First-principles data

Formula & Space group & System & Theory & Calculated VBM–CBM gap [eV] \\
\hline
C3H9IPb & P21/m & - & HSE12 & 4.22 \\
monoclinic LiC2S2 & C2/m & - & HSE & 1.85 \\
tetragonal RbAlF4 & P4/mbm & - & LDA & 7.23 \\
rhombohedral Ti2SiN & R-3m & - & r²SCAN-L & 0.00 \\
K2NiF4-type Ca2GeO4 & - & +0.5% uniaxial deformation along [110] & HSE & 5.07 \\
Mg2ZrTiNi4Bi4 & I-4 & - & WC & 0.26 \\
Au2Cu2SnBi & Cmcm & - & GGA-PBEsol & 0.00 \\
rhombohedral Sc3Hf2N4 & R-3m & - & HSE & 0.00 \\